Simulation summary

| formula | case | method | remark | log10 k in s⁻¹ for the product desorption step at 250 °C |
|---|---|---|---|---|
| α-cristobalite SiO<sub>2</sub>(101) surface with a single-silanol density of 4.9 nm⁻² | reaction O-H* + HfCp(NMe2)3 → O-Hf(C5H5)(NMe2)2* + HNMe2 (HfCp(NMe2)3 = (cyclopentadienyl)tris(dimethylamido)hafnium), 1.63 nm² surface unit cell, gas-phase pressure of 10 Pa | transition-state theory on ωB97M-V//r²SCAN+rVV10 | not checked against measurements | 13.0 |